Calculated properties

With HSE06 on r2SCAN geometries, we obtain for an O atom (bonded to 2 Ga and 1 Zn; 3.61 Å from the defect) at an O vacancy (charge 0; the missing O was bonded to 1 Ga and 2 Zn; nearest metals Ga at 1.6 Å, Zn at 1.7 Å, Zn at 2.1 Å, Zn at 2.9 Å and Ga at 3.0 Å) in InGaZnO₄ in a low-density amorphous state at 5.24 g/cm³ (remark: such values missed their lab check; a learned potential made the glass; includes a lasting rearrangement of the glass) a quadrupole coupling C_Q of ¹⁷O of -4.23 MHz.